First-principles data

Calculations on a polar tetragonal (P4mm) BaTiO3(001) slab between the (001) faces of two short-circuited platinum electrodes (17 cation planes thick, ending in BaO, fcc Pt strained to fit the film, abrupt single-domain model, with Ca in place of all the outermost cations at its top interface, polarized away from the top interface, reached by spontaneous reversal from the opposite polarity) with HSE06 band edges on the r2SCAN+rVV10 line-up (remark: this method missed its lab check) yield an electron barrier height for polarization directed away from the interface of 1.31 eV, an electron barrier Φe at the interface with positive bound polarization charge of 1.55 eV, a φBp at the interface where P points from the electrode into the film of 2.03 eV and a hole barrier Φh at the interface with positive bound polarization charge of 1.79 eV.
Calculations on a shorted capacitor of polar (Pca21) ZrO2 (001) between Mo(110) electrodes (8 cation planes thick, bcc Mo strained to fit the film, abrupt single-domain model, polarization counted from cubic fluorite, with 1/2 O removed and 1/2 N added for each outermost cation at its top interface, polarized away from the top interface) with PBEsol on r2SCAN+rVV10 geometries (remark: the same calculation in HSE06 missed its lab check) yield an electron barrier height for polarization directed away from the interface of 1.06 eV, an electron barrier Φe at the interface with positive bound polarization charge of 1.15 eV, a φBp at the interface where P points from the electrode into the film of 2.77 eV and a hole barrier Φh at the interface with positive bound polarization charge of 2.69 eV.